Computed values

DFT-PBE run on PbSiO3 [P21/c] finished: density = 5.54 g/cm³, energy above competing phases = 16 meV/atom, cohesive energy = 5.52 eV/atom; vs measured: PbSiO3 (phase not stated): density = 6.5 g/cm³
r²SCAN+rVV10 run on K2ZnBi2 [Ibam] finished: density = 4.53 g/cm³, energy above competing phases = 192 meV/atom, cohesive energy = 1.94 eV/atom
r²SCAN+rVV10 run on AgTeO3 [P21/m] finished: density = 6.95 g/cm³, energy above competing phases = -2 meV/atom, cohesive energy = 3.70 eV/atom
DFT-PBEsol run on Na2ZrGe2O7 [C2/c] finished: density = 4.22 g/cm³
r²SCAN+D4 run on C5H2NBr3Cl2 [P1], no spin finished: density = 2.54 g/cm³
r²SCAN+U run on FeRe3O12 [Fd-3] finished: density = 3.57 g/cm³, energy above competing phases = 23 meV/atom
DFT-r2SCAN run on Cs2CaH4 [I4/mmm] finished: density = 3.15 g/cm³, energy above competing phases = -10 meV/atom, cohesive energy = 2.28 eV/atom
DFT-PBE run on Ga3O3(PO4) [R3m] finished: density = 4.62 g/cm³, energy above competing phases = 18 meV/atom, cohesive energy = 4.98 eV/atom; vs measured: density = 4.843 g/cm³ (trigonal, calculated from X-ray cell)
DFT-r2SCAN run on YPt2Si2 [P4/nmm] finished: density = 10.36 g/cm³, energy above competing phases = -68 meV/atom, cohesive energy = 6.13 eV/atom, states at Fermi level = 0.44 per eV per atom
DFT-r2SCAN run on Al2Si2O7 [P-1], no spin finished: density = 3.22 g/cm³, cohesive energy = 6.43 eV/atom; vs measured: Al2Si2O7 (metakaolinite): density = 2.6 g/cm³ (298 K)
DFT-PBE run on RbMnF4 [P2] finished: density = 3.41 g/cm³, cohesive energy = 4.17 eV/atom
r²SCAN+rVV10 run on Na4O(OH)2 [Pbam] finished: density = 2.15 g/cm³, energy above competing phases = 46 meV/atom, cohesive energy = 3.37 eV/atom
DFT-PBE run on RbGd2F7 [C2/m] finished: density = 4.78 g/cm³, energy above competing phases = 3 meV/atom, cohesive energy = 5.45 eV/atom
r²SCAN+rVV10 run on CsKCuSb [Cmcm] finished: density = 4.28 g/cm³, energy above competing phases = 34 meV/atom, cohesive energy = 2.58 eV/atom
r²SCAN+D4 run on Ge2H3Br2 [R3] finished: density = 3.19 g/cm³, energy above competing phases = 78 meV/atom
r²SCAN+rVV10 run on Rb4MoO4(O2) [P1] finished: density = 3.63 g/cm³, energy above competing phases = 57 meV/atom, cohesive energy = 4.24 eV/atom